{"formula": "diamond cubic Si", "case": "S-vacancy complex (SSi–VSi), q = -1, S = 1/2, approximate Cs symmetry", "xc": "PBEsol on HSE06 geometries", "remark": "not a gapped ground state in this method; sensitive to the k-mesh", "total spin population on the S atoms [electrons]": 0.02, "total spin population on the Si atoms [electrons]": 0.98}